| Compound | Space group | Method | Intensity reflection coefficient at 450 nm [%] | Intensity reflection coefficient at 550 nm [%] | Intensity reflection coefficient at 633 nm [%] | Intensity reflection coefficient at 650 nm [%] |
|---|---|---|---|---|---|---|
| Sr₂Pd₆SnP | R3̄m | r2SCAN | 47 | 52 | 53 | 52 |
| Sc₆MnIn₂ | P6̄2m | r2SCAN | 44 | 41 | 45 | 46 |
| Nb5Ga | Cmmm | r2SCAN | 54 | 60 | 63 | 64 |
| Y₂RuIrGa₄ | Amm2 | r2SCAN | 47 | 53 | 53 | 52 |